First-principles data

Crystal  Symmetry  Method  Conduction-band effective mass [m₀]
FeAlO(PO4)  P2_1/c  r²SCAN+U  1.10
TaNbS4  Pm  r²SCAN+rVV10  2.10
Ag2Cu3F8  C2/m  DFT (r2SCAN)  12.00
NiSeO2  C2  r²SCAN+U+rVV10  1.70